- ZrGeO4(010) surface (#14), 4.7 Å thick: DFT-LDA EA 5.07 eV
- ordered InSiTe2.5S0.5, 2D sheet: HSE06 hybrid DFT (remark: doubtful) EA 4.33 eV
- BiGaO3(001) surface (#54), 14.9 Å thick: DFT (PBEsol) EA 3.01 eV
- BeZnGe2As4(100) surface (#82), 13.8 Å thick: DFT-LDA EA 4.50 eV
- MgCd2STe2(010) surface (#8), 4.4 Å thick: r2SCAN meta-GGA EA 3.21 eV
- CaCuSb(11-20) surface (#194), 6.6 Å thick: DFT (PBEsol) EA 3.81 eV
- Al2BPAs2(11-20) surface (#156), 3.7 Å thick: DFT (PBEsol) EA 4.39 eV
- Mg5ZnO6 (P-4m2), (110) surface, 7.9 Å film: HLE16 EA 2.61 eV
- Ca3STe2 (P63/mmc), (10-10) surface, 11.0 Å film: optPBE-vdW (remark: doubtful: the cells may differ in a second way, such as a distortion that only some of them made, so their differences needn't come from the stated change) EA 3.87 eV
- Y2GeAs(001) surface (#63), 4.0 Å thick: DFT (PBEsol) EA 2.78 eV
- TaTi2O6(001) surface (#136), 8.9 Å thick: HSE06 hybrid DFT EA 3.20 eV
- Si2Te, 2D sheet: HSE06 hybrid DFT EA 4.12 eV
- Ca3SeC3(11-20) surface (#187), 8.1 Å thick: TASK EA 0.97 eV
- scheelite-type LiBiF4(001) surface, 5.6 Å thick: DFT (PBEsol) EA 3.25 eV
- ordered In0.5Al1.5NAs(11-20) surface (#156), 5.5 Å thick: HSE12s (remark: doubtful: this k-mesh is coarse for a metal) EA 4.23 eV
- Mg2Cd3S5 (I-4m2), (100) surface, 4.1 Å film: SOGGA EA 3.60 eV